Calculated properties

compound & case & theory & remark & result \\
\hline
dissociation of adsorbed Ta(CH₂)(CH₃)₂Cl₂ into adsorbed Ta(CH₃)₂Cl₂ and CH₂ on the Si-terminated TaSi₂(101̄2) surface & - & RPBE//rev-vdW-DF2 & the barrier may be far too high, as the path may not begin at the reactant's lowest pose & forward barrier E_a,fwd, referenced to the adsorbed reactant 1.24 eV \\
reaction Ti(N(CH3)2)2(NH3)Cl* → Ti(N(CH3)2)2(NH3)* + Cl* on N/Ti-terminated TiN(100) & - & rev-vdW-DF2 & this method missed its lab check & forward barrier E_a,fwd, referenced to the adsorbed reactant 0.75 eV \\
dissociation step *Ni(CH₂CHCH₂)(CH₂CHCH) → *Ni(CH₂CHCH₂) + *CH₂CHCH on the (111) facet of NiSi terminated by both Ni and Si & - & RPBE//rev-vdW-DF2 & - & forward barrier E_a,fwd, referenced to the adsorbed reactant 0.06 eV \\
the reaction SiH3N(CH3)2* → N(CH3)2* + SiH3* on Mo(321) & - & r2SCAN+rVV10//rev-vdW-DF2 & the same calculation in rev-vdW-DF2 missed its lab check; it probably has a faster way to split & forward barrier E_a,fwd, referenced to the adsorbed reactant 0.24 eV; transition-state energy referenced to the vapor-phase reactant -3.10 eV \\
dissociation of adsorbed SiFN(CH₃)₂ into adsorbed SiN(CH₃)₂ and adsorbed F on the Ru/Si-terminated (110) surface of CsCl-type RuSi & - & rev-vdW-DF2 & this method missed its lab check & forward barrier E_a,fwd, referenced to the adsorbed reactant 0.88 eV \\
reaction cyclo[C(CCH2)CCHCHCH]* → cyclo[CCCHCHCH]* + CH2C* on Si-terminated NiSi2(111) & - & optB88-vdW//rev-vdW-DF2 & the same calculation in rev-vdW-DF2 missed its lab check & forward barrier E_a,fwd, referenced to the adsorbed reactant 1.61 eV \\
CH₃NCH₂* → CH₃NCH* + H* on Ir(111) & - & RPBE//rev-vdW-DF2 & - & forward barrier E_a,fwd, referenced to the adsorbed reactant 0.58 eV; transition-state energy referenced to the vapor-phase reactant -0.27 eV \\
reaction RuO(dmpd)* → RuO* + dmpd* on Ru(0001) & dmpd: 2,4-dimethylpentadienyl & RPBE//rev-vdW-DF2 & the barrier may be far too high, as the path may not begin at the reactant's lowest pose; an earlier saddle may be higher & forward barrier E_a,fwd, referenced to the adsorbed reactant 1.16 eV \\
the reaction SiIN(CH3)2* → SiN(CH3)2* + I* on Si-terminated C49-TiSi2(021) (axes a < c < b) & - & r2SCAN+rVV10//rev-vdW-DF2 & the same calculation in rev-vdW-DF2 missed its lab check & forward barrier E_a,fwd, referenced to the adsorbed reactant 0.31 eV \\
CCHCHC* → CCHCC* + H* on Rh(211) & - & RPBE//rev-vdW-DF2 & - & forward barrier E_a,fwd, referenced to the adsorbed reactant 1.31 eV \\
conversion of adsorbed Mo(NH₃)Cl to adsorbed Mo(HCl)(NH₂) on Mo/N-terminated β-Mo₂N(001) & - & optB88-vdW//rev-vdW-DF2 & the same calculation in rev-vdW-DF2 missed its lab check; only an estimate, as no saddle converged & forward barrier E_a,fwd, referenced to the adsorbed reactant 2.06 eV \\
the reaction CH2NH2* → CH2NH* + H* on Co/Si-terminated CoSi(100) & - & RPBE//rev-vdW-DF2 & - & forward barrier E_a,fwd, referenced to the adsorbed reactant 1.48 eV \\
the reaction C2H6* → 2 CH3* on Al/Ni-terminated NiAl(110) & - & RPBE//rev-vdW-DF2 & the surface itself rearranges; the reactant is unbound in this method, so this means little & forward barrier E_a,fwd, referenced to the adsorbed reactant 3.08 eV \\
the reaction cyclo[CCHCHCCHCH]* → CHCHCCHCHC* on W(110) & - & r2SCAN+rVV10//rev-vdW-DF2 & the same calculation in rev-vdW-DF2 missed its lab check & forward barrier E_a,fwd, referenced to the adsorbed reactant 0.66 eV \\
elementary step SiH₂Cl* + * → SiH₂* + Cl* on Mo₃Si(110) with Si termination & - & RPBE//rev-vdW-DF2 & - & forward barrier E_a,fwd, referenced to the adsorbed reactant 0.19 eV \\
dissociation of adsorbed CH₂CH into adsorbed CH₂ and CH on the Al-terminated RuAl(100) surface & - & r2SCAN+rVV10//rev-vdW-DF2 & the same calculation in rev-vdW-DF2 missed its lab check & forward barrier E_a,fwd, referenced to the adsorbed reactant 2.04 eV \\
surface reaction SiHI* → SiI* + H* on the Ni-terminated δ-Ni₂Si(100) surface (axes b < a < c) & - & rev-vdW-DF2 & this method missed its lab check & forward barrier E_a,fwd, referenced to the adsorbed reactant 0.23 eV \\
reaction (EtCp)* → cyclo[C(CHCH3)CHCHCHCH]* + H* on Si-terminated CoSi2(111) & - & rev-vdW-DF2 & this method missed its lab check; the barrier may be too low, as DFT didn't follow the whole path & forward barrier E_a,fwd, referenced to the adsorbed reactant 0.93 eV \\
reaction NbHCp2* → NbCp2* + H* on Si-terminated NbSi2(10-12) & - & optB88-vdW//rev-vdW-DF2 & the same calculation in rev-vdW-DF2 missed its lab check; the surface itself rearranges; the barrier may be far too high, as the path may not begin at the reactant's lowest pose & forward barrier E_a,fwd, referenced to the adsorbed reactant 0.92 eV \\
the reaction SiH3Br* → SiH3* + Br* on Si-terminated Mo5Si3(110) & - & r2SCAN+rVV10//rev-vdW-DF2 & the same calculation in rev-vdW-DF2 missed its lab check; the barrier may be too low, as DFT didn't follow the whole path; it probably has a faster way to split & forward barrier E_a,fwd, referenced to the adsorbed reactant 0.65 eV; transition-state energy referenced to the vapor-phase reactant -0.83 eV \\
surface dissociation step AlFI₃* + * → AlFI₂* + I* on Al/Ir-terminated IrAl(110) & - & rev-vdW-DF2 & this method missed its lab check; a bond is so stretched that an adsorbate may be little more than its pieces; the saddle has no imaginary mode on a rigid slab; the barrier may be too low, as DFT didn't follow the whole path & forward barrier E_a,fwd, referenced to the adsorbed reactant 0.03 eV \\
elementary step TaBr₄* + * → TaBr₃* + Br* on Al₃Ta(110) with Al termination & - & RPBE//rev-vdW-DF2 & - & forward barrier E_a,fwd, referenced to the adsorbed reactant 0.30 eV \\
CH₃CCH(ads) → CH₃CC(ads) + H(ads) on Si-terminated RhSi(011) (MnP type, axes b < a < c) & - & r2SCAN+rVV10//rev-vdW-DF2 & the same calculation in rev-vdW-DF2 missed its lab check & forward barrier E_a,fwd, referenced to the adsorbed reactant 1.19 eV; transition-state energy referenced to the vapor-phase reactant -1.10 eV \\